Simulation summary

* Si dangling bond backed by two C and one N near the nitrided SiO2/4H-SiC(11-20) interface, 0.6 Å into the 4H-SiC from interface 1, total charge +1, reaction: Si-H + H in a bond of the channel → bare Si + H2: r2SCAN + harmonic transition-state theory (remark: one path at one site in one model; the bonds that change differ from those named; only H's modes are counted; no tunnelling; the same calculation in HSE06 missed its lab check) kinetic isotope effect on the forward rate, hydrogen over deuterium (at 125 °C) 2.8, kinetic isotope effect on the forward rate, hydrogen over deuterium (at 400 °C) 2.0, kinetic isotope effect on the reverse rate, hydrogen over deuterium (at 125 °C) 1.8, kinetic isotope effect on the reverse rate, hydrogen over deuterium (at 400 °C) 1.9
* N vacancy near the Si3N4/polar-GaN interfaces, 1.4 Å into the GaN from interface 1, the Ga face, (0001), of GaN against Si3N4, total charge +2, reaction: H in the N vacancy → the vacancy + H on a nearby anion: r2SCAN + harmonic transition-state theory (remark: one path at one site in one model; only H's modes are counted; no tunnelling; not checked against measurements) kinetic isotope effect on the forward rate, hydrogen over deuterium (at 125 °C) 1.1, kinetic isotope effect on the forward rate, hydrogen over deuterium (at 400 °C) 1.2, kinetic isotope effect on the reverse rate, hydrogen over deuterium (at 125 °C) 4.4, kinetic isotope effect on the reverse rate, hydrogen over deuterium (at 400 °C) 2.5
* oxygen vacancy (V_O) close to the interface between amorphous HfO2 and amorphous InGaZn4O7, 0.2 Å into the amorphous HfO2 from interface 1, total charge +2, reaction: H in the O vacancy + H on a nearby anion → the vacancy + H2: r2SCAN + harmonic transition-state theory (remark: one path at one site in one model; only H's modes are counted; no tunnelling; not checked against measurements) kinetic isotope effect on the forward rate, hydrogen over deuterium (at 125 °C) 3.2, kinetic isotope effect on the forward rate, hydrogen over deuterium (at 400 °C) 2.2, kinetic isotope effect on the reverse rate, hydrogen over deuterium (at 125 °C) 2.4, kinetic isotope effect on the reverse rate, hydrogen over deuterium (at 400 °C) 2.2
* As_2O≡Ga• near Al2O3 on cation-terminated In0.5Ga0.5As(001), 0.5 Å into the In0.5Ga0.5As from interface 2, the lower cation-terminated (001) face of In0.5Ga0.5As against Al2O3, total charge 0, reaction: Ga-H → H in one of that atom's back bonds: r2SCAN + harmonic transition-state theory (remark: one path at one site in one model; the bonds that change differ from those named; only H's modes are counted; no tunnelling; not checked against measurements) kinetic isotope effect on the forward rate, hydrogen over deuterium (at 125 °C) 1.9, kinetic isotope effect on the forward rate, hydrogen over deuterium (at 400 °C) 1.6, kinetic isotope effect on the reverse rate, hydrogen over deuterium (at 125 °C) 2.0, kinetic isotope effect on the reverse rate, hydrogen over deuterium (at 400 °C) 1.7
* oxygen vacancy (V_O) close to the interface between amorphous SiO2 and amorphous InGaZnO4, 2.2 Å into the amorphous InGaZnO4 from interface 1, total charge +2, reaction: H in the O vacancy + H on a nearby anion → the vacancy + H2: r2SCAN + harmonic transition-state theory (remark: one path at one site in one model; only H's modes are counted; no tunnelling; not checked against measurements) kinetic isotope effect on the forward rate, hydrogen over deuterium (at 125 °C) 3.4, kinetic isotope effect on the forward rate, hydrogen over deuterium (at 400 °C) 2.3, kinetic isotope effect on the reverse rate, hydrogen over deuterium (at 125 °C) 1.9, kinetic isotope effect on the reverse rate, hydrogen over deuterium (at 400 °C) 1.9
* a Si dangling bond (backed by one Ge, one O and one Si) near the interface of HfO2/SiO2 on Si0.75Ge0.25(001) strained to Si, 0.6 Å into the Si0.75Ge0.25 from interface 1, the upper (001) face of Si0.75Ge0.25 against SiO2, total charge 0, reaction: Si-H → bare Si + H in a nearby bond: r2SCAN + harmonic transition-state theory (remark: one path at one site in one model; only H's modes are counted; no tunnelling; the same calculation in HSE06 missed its lab check) kinetic isotope effect on the forward rate, hydrogen over deuterium (at 125 °C) 2.1, kinetic isotope effect on the forward rate, hydrogen over deuterium (at 400 °C) 1.7, kinetic isotope effect on the reverse rate, hydrogen over deuterium (at 125 °C) 1.8, kinetic isotope effect on the reverse rate, hydrogen over deuterium (at 400 °C) 1.5
* regular O site near the interface between amorphous In3GaZn2O8 and amorphous Al2O3 on top of it, 0.4 Å into the amorphous Al2O3 from interface 2, total charge +1, reaction: O-H → H on another O, sought towards the channel's middle: r2SCAN + harmonic transition-state theory (remark: one path at one site in one model; only H's modes are counted; no tunnelling; not checked against measurements) kinetic isotope effect on the forward rate, hydrogen over deuterium (at 125 °C) 4.0, kinetic isotope effect on the forward rate, hydrogen over deuterium (at 400 °C) 2.4, kinetic isotope effect on the reverse rate, hydrogen over deuterium (at 125 °C) 4.0, kinetic isotope effect on the reverse rate, hydrogen over deuterium (at 400 °C) 2.4
* V_O near the SiO2/Si(001) interface, model 2, 1.4 Å into the Si from interface 1, total charge +1, reaction: Si-H-Si → Si-Si + H on a nearby anion: r2SCAN + harmonic transition-state theory (remark: one path at one site in one model; only H's modes are counted; no tunnelling; not checked against measurements) kinetic isotope effect on the forward rate, hydrogen over deuterium (at 125 °C) 1.9, kinetic isotope effect on the forward rate, hydrogen over deuterium (at 400 °C) 1.6, kinetic isotope effect on the reverse rate, hydrogen over deuterium (at 125 °C) 5.4, kinetic isotope effect on the reverse rate, hydrogen over deuterium (at 400 °C) 2.8